First-principles data

## (110) rock-salt TaC surface (Fm-3m), 14.3 Å film
DFT (LDA) results
density of states within about 0.2 eV of the Fermi energy: 0.387 states/eV per atom

## (0001) Li3Ga2 surface (R-3m), 18.4 Å film
WC results
density of states within about 0.2 eV of the Fermi energy: 0.359 states/eV per atom

## Ga2Se2Te (R-3m), atomically thin sheet, 1 layer
optB88-vdW results
density of states within about 0.2 eV of the Fermi energy: 0.270 states/eV per atom

## (001) C49-TiSi2 surface, 3.6 Å film
DFT (r2SCAN) results
density of states within about 0.2 eV of the Fermi energy: 0.638 states/eV per atom

## NiSi2 (Fm-3m), (110) surface, 15.2 Å film
DFT-PBE results
density of states within about 0.2 eV of the Fermi energy: 0.282 states/eV per atom

## (001) delta′-Ti2N surface (I4_1/amd), 6.6 Å film
DFT (r2SCAN) results
density of states within about 0.2 eV of the Fermi energy: 0.570 states/eV per atom

## (010) Ca2AgZn surface (Amm2), 6.1 Å film
DFT-PBE results
density of states within about 0.2 eV of the Fermi energy: 0.827 states/eV per atom

## (110) CoCuAl surface (F-43m), 9.7 Å film
DFT-PBEsol results
density of states within about 0.2 eV of the Fermi energy: 0.840 states/eV per atom
maximum site-projected spin moment: 1.030 μB

## S (Cmmm), (001) surface, 12.9 Å film
DFT (LDA) results
density of states within about 0.2 eV of the Fermi energy: 0.457 states/eV per atom

## TiPtSi2 (Pmn2_1)
DFT-PBE results
density of states within about 0.2 eV of the Fermi energy: 0.373 states/eV per atom

## (010) Zr4CN surface (Cmmm), 15.3 Å film
DFT-PBEsol results
density of states within about 0.2 eV of the Fermi energy: 0.693 states/eV per atom

## (111) Mo surface, 5.4 Å film
DFT-PBE results
density of states within about 0.2 eV of the Fermi energy: 1.275 states/eV per atom

## (111) L12 Zr3Al surface, 10.1 Å film
WC results
density of states within about 0.2 eV of the Fermi energy: 1.493 states/eV per atom

## NiCu3 (Pmmm)
DFT-PBEsol results
remark: doubtful
density of states within about 0.2 eV of the Fermi energy: 0.537 states/eV per atom

## (100) PdNiSi2 surface (P2_1), 13.5 Å film
DFT-PBEsol results
density of states within about 0.2 eV of the Fermi energy: 0.393 states/eV per atom

## PbGeCSi (R3m)
DFT-PBEsol results
density of states within about 0.2 eV of the Fermi energy: 0.078 states/eV per atom